PBEsol ΔSCF on r²SCAN+rVV10 geometries run on α-cristobalite SiO2(101) with 4.9 single silanols per nm², C atom (in C9H21HfO3; bonded to H, O and 2 C; one of 3 alike) of the adsorbed product of the step O-H* + Hf(OiPr)4 → O-Hf(OiPr)3* + iPrOH, coverage 0.61 per nm² (remark: not checked against measurements; the product may have lower forms) finished: core-level C 1s binding-energy shift (relative to C bonded to H, O and 2 C in gaseous Hf(OiPr)4) = 0.09 eV